Compound	Case	Method	Remark	Result
the Co-rich antiphase boundary on (1 1 1) with displacement vector 1/2[1 0 0] in fluorite CoSi2	-	PBEsol + Landauer transport	the same calculation in r2SCAN missed its lab check on pure metals' clean boundaries	specific resistance (resistance × area) 1.45 fΩ m²; mean electron reflectance 54.7 %; Landauer G/A 0.3774 ×10¹⁵ S/m²
the Σ5 (210)[001] symmetric tilt grain boundary in fcc Al	-	LAK + Landauer transport	the same calculation in r2SCAN missed its lab check	specific resistance (resistance × area) 0.449 fΩ m²; mean electron reflectance 38.3 %; Landauer G/A 0.8541 ×10¹⁵ S/m²
fcc Cu Σ3 [1-10] ATGB with (44-5)/(-2-27) planes	-	r2SCAN + Landauer transport	this method missed its lab check	specific resistance (resistance × area) 0.120 fΩ m²; ⟨R⟩ for electrons impinging from the (44-5) grain 11.2 %; ⟨R⟩ for electrons impinging from the (-2-27) grain 12.6 %; Landauer G/A 0.9908 ×10¹⁵ S/m²
Ta-terminated rock-salt TaN(111) barrier layer of 15 atomic planes between fcc Cu(111) leads	written from the bottom layer up, lattice-matched with 13:9:13 surface cells, strains up to 1.5%, close-packed rows misoriented by 14° at the lower interface and 14° at the upper, upper lead a twin of the lower	PBEsol + Landauer transport	the same calculation in r2SCAN missed its lab check on sharp joins of pure metals; an idealized interface	specific resistance (resistance × area) 3.67 fΩ m²; mean electron reflectance 80.3 %; Landauer G/A 0.2187 ×10¹⁵ S/m²
Al substituting for Ru at the asymmetric 52.2° grain boundary (3 -4 0)/(2 -11 10) (Σ75) in CsCl-type RuAl	lowest arrangement found, 1.5 antisite atoms per nm²	LAK + Landauer transport	the same calculation in r2SCAN missed its lab check on pure metals' clean boundaries	specific resistance (resistance × area) 1.63 fΩ m²; ⟨R⟩ for electrons impinging from the (3 -4 0) grain 68.8 %; ⟨R⟩ for electrons impinging from the (2 -11 10) grain 69.0 %; Landauer G/A 0.4221 ×10¹⁵ S/m²
structure with 2 atomic layers of rocksalt TiN (001) sandwiched between hcp ruthenium (0001) leads	bottom-up layer order, 16:11:16 surface meshes in the common cell, largest strain 2.1%, in-plane misorientation of close-packed rows 4° between layers 1 and 2 and 4° between layers 2 and 3	PBEsol + Landauer transport	the same calculation in r2SCAN missed its lab check on sharp joins of pure metals; an idealized interface	specific resistance (resistance × area) 1.57 fΩ m²; mean electron reflectance 72.5 %; Landauer G/A 0.4615 ×10¹⁵ S/m²
Ru(0001)/Rh(111) interface (hcp/fcc)	listed from the bottom up, strained by up to 0.3%, each crystal's close-packed rows turned from the last one's by 22°	LAK + Landauer transport	the same calculation in r2SCAN missed its lab check; an idealized interface	specific resistance (resistance × area) 0.570 fΩ m²; ⟨R⟩ for electrons impinging from the bottom Ru lead 45.9 %; mean electron reflectivity seen from the upper Rh 58.7 %; Landauer G/A 0.9177 ×10¹⁵ S/m²
the Σ19 (116)[1-10] symmetric tilt grain boundary in CsCl-type IrAl	-	r2SCAN + Landauer transport	this method missed its lab check on pure metals' clean boundaries; may not be converged	specific resistance (resistance × area) 5.23 fΩ m²; mean electron reflectance 62.5 %; Landauer G/A 0.1195 ×10¹⁵ S/m²
Σ33 (225)[1-10] symmetric tilt grain boundary in fcc Ir	-	PBEsol + SOC + Landauer transport	the same calculation in r2SCAN missed its lab check	specific resistance (resistance × area) 0.624 fΩ m²; mean electron reflectance 54.6 %; Landauer G/A 0.8755 ×10¹⁵ S/m²
Σ5 (210)[001] symmetric tilt grain boundary in bcc Nb	-	LAK + Landauer transport	the same calculation in r2SCAN missed its lab check	specific resistance (resistance × area) 0.540 fΩ m²; mean electron reflectance 50.3 %; Landauer G/A 0.9317 ×10¹⁵ S/m²
(113) symmetric tilt boundary with tilt axis [1-10] in C11b MoSi2	-	PBEsol + Landauer transport	the same calculation in r2SCAN missed its lab check on pure metals' clean boundaries; sensitive to the cell, as the crystal has few channels; may not be converged	specific resistance (resistance × area) 17.8 fΩ m²; mean electron reflectance 72.8 %; Landauer G/A 0.04102 ×10¹⁵ S/m²
the Σ13 (320)[001] symmetric tilt grain boundary in fcc Au	-	r2SCAN + Landauer transport	this method missed its lab check	specific resistance (resistance × area) 0.146 fΩ m²; mean electron reflectance 11.6 %; Landauer G/A 0.7934 ×10¹⁵ S/m²
Σ5 (310)[001] symmetric tilt grain boundary in rock-salt HfN	-	PBEsol + Landauer transport	the same calculation in r2SCAN missed its lab check on pure metals' clean boundaries; a lower structure may exist	specific resistance (resistance × area) 1.81 fΩ m²; mean electron reflectance 66.8 %; Landauer G/A 0.3686 ×10¹⁵ S/m²
the asymmetric 44° grain boundary (1 0 1)/(4 3 -5) in Os2Al3-type Ru2Al3	-	r2SCAN + Landauer transport	this method missed its lab check on pure metals' clean boundaries	specific resistance (resistance × area) 2.36 fΩ m²; ⟨R⟩ for electrons impinging from the (1 0 1) grain 52.5 %; ⟨R⟩ for electrons impinging from the (4 3 -5) grain 55.2 %; Landauer G/A 0.2286 ×10¹⁵ S/m²
CsCl-type NiAl(110) / about 10 Å of melt-quenched Ta2N / CsCl-type NiAl(110) junction	mean of 3 small-cell samples, bottom→top, close-packed rows parallel	r2SCAN + Landauer transport	this method missed its lab check on sharp joins of pure metals; a learned potential made the glass; the film is partly ordered	specific resistance (resistance × area) 3.32 fΩ m²
hcp Ti(0001) / Al-terminated θ-CuAl2(110) junction	stack given from the bottom up, 3/1 in-plane cell matching, maximum strain 3%, parallel close-packed rows	LDA + Landauer transport	the same calculation in r2SCAN missed its lab check on sharp joins of pure metals; an idealized interface; may not be converged; its magnetic state is unsure	specific resistance (resistance × area) 6.34 fΩ m²; ⟨R⟩ for electrons impinging from the bottom Ti lead 82.4 %; mean backscattering probability for electrons from the upper CuAl2 86.0 %; Landauer G/A 0.1328 ×10¹⁵ S/m²
CsCl-structure RuAl(110) / 7-plane Ta-terminated rock-salt TaN(111) / CsCl-structure RuAl(110)	bottom-up layer order, 8:12:8 surface meshes in the common cell, largest strain 3%, in-plane misorientation of close-packed rows 7° between layers 1 and 2 and 7° between layers 2 and 3	r2SCAN + Landauer transport	this method missed its lab check on sharp joins of pure metals; an idealized interface; it has moments that may be an artifact	specific resistance (resistance × area) 3.69 fΩ m²; mean electron reflectance 83.3 %; Landauer G/A 0.2258 ×10¹⁵ S/m²
Σ29 (730)[001] symmetric tilt grain boundary in bcc Mo	-	PBEsol + Landauer transport	the same calculation in r2SCAN missed its lab check	specific resistance (resistance × area) 1.06 fΩ m²; mean electron reflectance 57.3 %; Landauer G/A 0.5379 ×10¹⁵ S/m²
fcc-Cu(111)/CsCl-structured ScAl(110) heterointerface	listed bottom to top, common cell with 20:7 surface unit cells, peak strain 0.9%, successive crystals' close-packed directions rotated 6°	PBEsol + Landauer transport	the same calculation in r2SCAN missed its lab check on sharp joins of pure metals; an idealized interface	specific resistance (resistance × area) 2.72 fΩ m²; ⟨R⟩ for electrons impinging from the bottom Cu lead 79.8 %; mean backscattering probability for electrons from the upper ScAl 42.0 %; Landauer G/A 0.2240 ×10¹⁵ S/m²
asymmetric 21.8° grain boundary (1 -5 3)/(1 -17 5) (Σ21) in fcc Rh	-	LAK + Landauer transport	the same calculation in r2SCAN missed its lab check	specific resistance (resistance × area) 0.327 fΩ m²; ⟨R⟩ for electrons impinging from the (1 -5 3) grain 43.4 %; ⟨R⟩ for electrons impinging from the (1 -17 5) grain 43.9 %; Landauer G/A 1.334 ×10¹⁵ S/m²
Σ25 (430)[001] symmetric tilt grain boundary in CsCl-type NiAl	-	r2SCAN + Landauer transport	this method missed its lab check on pure metals' clean boundaries; may depend on the cell's size	specific resistance (resistance × area) 0.468 fΩ m²; mean electron reflectance 32.5 %; Landauer G/A 0.6938 ×10¹⁵ S/m²
CsCl-structure NiAl(110) / 3-plane Ta-terminated rock-salt TaN(111) / CsCl-structure NiAl(110)	bottom-up layer order, 8:11:8 surface meshes in the common cell, largest strain 2.4%, in-plane misorientation of close-packed rows 8° between layers 1 and 2 and 8° between layers 2 and 3	r2SCAN + Landauer transport	this method missed its lab check on sharp joins of pure metals; an idealized interface	specific resistance (resistance × area) 1.64 fΩ m²; mean electron reflectance 62.7 %; Landauer G/A 0.3834 ×10¹⁵ S/m²
Σ5 (310)[001] symmetric tilt grain boundary in rock-salt TiC	-	PBEsol + Landauer transport	the same calculation in r2SCAN missed its lab check on pure metals' clean boundaries	specific resistance (resistance × area) 23.5 fΩ m²; mean electron reflectance 88.1 %; Landauer G/A 0.03742 ×10¹⁵ S/m²
(111) symmetric tilt boundary with tilt axis [1-10] in C11b WSi2	-	PBEsol + SOC + Landauer transport	the same calculation in r2SCAN missed its lab check on pure metals' clean boundaries; sensitive to the cell, as the crystal has few channels; may not be converged	specific resistance (resistance × area) 8.55 fΩ m²; mean electron reflectance 54.9 %; Landauer G/A 0.06418 ×10¹⁵ S/m²
bcc Mo(110)/melt-quenched W2B/bcc Mo(110) junction with a W2B thickness of about 10 Å	lowest-E of 3 small models, layers in order from the bottom up, parallel close-packed rows	r2SCAN + Landauer transport	this method missed its lab check on sharp joins of pure metals; a learned potential made the glass	specific resistance (resistance × area) 2.31 fΩ m²; mean electron reflectance 72.8 %; Landauer G/A 0.3149 ×10¹⁵ S/m²
L12 Al3Sc(111) / 7 atomic planes of Ti-terminated rock-salt TiN(111) / L12 Al3Sc(111) junction	bottom/middle/top, coincidence cell of 1:4:1 surface cells, strained by ≤ 2.3%, parallel close-packed rows, top and bottom leads aligned	PBEsol + Landauer transport	the same calculation in r2SCAN missed its lab check on sharp joins of pure metals; an idealized interface	specific resistance (resistance × area) 11.3 fΩ m²; mean electron reflectance 86.0 %; Landauer G/A 0.07611 ×10¹⁵ S/m²
(11-21)[1-100] symmetric tilt grain boundary of hcp Zr	-	LAK + Landauer transport	the same calculation in r2SCAN missed its lab check	specific resistance (resistance × area) 1.89 fΩ m²; mean electron reflectance 47.6 %; Landauer G/A 0.2524 ×10¹⁵ S/m²
Cu substituting for Al at the asymmetric 31° grain boundary (-5 -3 4)/(-3 2 1) in θ-CuAl2	1.81 antisite defects per nm², lowest-energy structure found	LAK + Landauer transport	the same calculation in r2SCAN missed its lab check on pure metals' clean boundaries	specific resistance (resistance × area) 1.08 fΩ m²; ⟨R⟩ for electrons impinging from the (-5 -3 4) grain 50.8 %; ⟨R⟩ for electrons impinging from the (-3 2 1) grain 49.3 %; Landauer G/A 0.4638 ×10¹⁵ S/m²
the Σ11 (441)/(-2-25)[1-10] asymmetric tilt grain boundary in CsCl-type RhAl	-	LAK + Landauer transport	the same calculation in r2SCAN missed its lab check on pure metals' clean boundaries	specific resistance (resistance × area) 5.41 fΩ m²; ⟨R⟩ for electrons impinging from the (441) grain 68.5 %; ⟨R⟩ for electrons impinging from the (-2-25) grain 69.5 %; Landauer G/A 0.1275 ×10¹⁵ S/m²
Ta-terminated rock-salt TaN(111) / Al-terminated θ-CuAl2(110) junction	listed bottom to top, common cell with 7:3 surface unit cells, peak strain 1.6%, successive crystals' close-packed directions rotated 17°	r2SCAN + Landauer transport	this method missed its lab check on sharp joins of pure metals; an idealized interface; may not be converged; a lower structure may exist	specific resistance (resistance × area) 2.57 fΩ m²; mean electron reflection probability 1 − ⟨T⟩, incident from the bottom TaN lead 82.5 %; mean backscattering probability for electrons from the upper CuAl2 67.3 %; Landauer G/A 0.2916 ×10¹⁵ S/m²
FCC Rh (111)/BCC W (110) (4 atomic layers)/FCC Rh (111) stack	written from the bottom layer up, lattice-matched with 6:5:6 surface cells, strains up to 2.6%, close-packed rows misoriented by 19° at the lower interface and 19° at the upper, upper lead a twin of the lower	LAK + Landauer transport	the same calculation in r2SCAN missed its lab check on sharp joins of pure metals; an idealized interface	specific resistance (resistance × area) 2.23 fΩ m²; mean electron reflectance 83.4 %; Landauer G/A 0.3747 ×10¹⁵ S/m²
(43-73) boundary between twin-related grains of WC-type TaN	-	PBEsol + Landauer transport	the same calculation in r2SCAN missed its lab check on pure metals' clean boundaries; sensitive to the cell, as the crystal has few channels	specific resistance (resistance × area) 38.1 fΩ m²; mean electron reflectance 62.5 %; Landauer G/A 0.01640 ×10¹⁵ S/m²